Computed values

GeSi3 (P-4m2, no. 115), substitutional Sb impurity at the Si site (Sb_{Si}), an ordered alloy, on the 2g site with 2 Si + 2 Ge neighbours at a mean 2.38 Å by DFT-HSE06 (remark: a further charge may be stable; this method missed its lab check) => highest stable charge 1 e, lowest stable charge 0.00 e
adatom of O on free-standing monolayer ZrNCl (β) by dielectric-dependent range-separated hybrid r2SCAN (remark: the same atoms are lower as another defect; such values missed their lab check) => transition level above valence band (0/-2) 3.27 eV, transition level below conduction band (0/-2) 0.61 eV, transition level relative to the vacuum level (0/-2) -4.70 eV